Computed values

Cs4Mg2Cd2As3P (Fmm2) was studied in WC (remark: doubtful: it includes the strain energy of another functional's geometry), where its enthalpy of mixing ΔH_mix from the P4̄m2 end members Cs₂MgCdP₂ and Cs₂MgCdAs₂ equals 1.651 meV atom⁻¹.